First-principles data

ZrTiTa2N4 (Pmm2), neutral Ta-on-Ti antisite, 32-atom cell / MS-PBEl / mean density of states in a window of roughly ±0.4 eV centred on EF 0.341 states/eV per atom
In₄GaAs₄Sb (#44), neutral vacant As site (site 2 of 4), 30-atom host supercell, chemical potentials taken from the elemental phases / r2SCAN+D4 (remark: doubtful: it includes the strain energy of another functional's geometry) / formation energy 3.0 eV